Calculated properties

ordered Hg0.8Zn0.2Se [R3m] by r2SCAN+rVV10 => energy of formation -0.3 eV per atom
Ta2VB4 [Immm] by r2SCAN meta-GGA => energy of formation -0.8 eV per atom
CaZrPd2 [Fm-3m] by r2SCAN meta-GGA => energy of formation -0.6 eV per atom
kesterite Cu2ZnGeTe4 by r2SCAN+rVV10 => energy of formation -0.2 eV per atom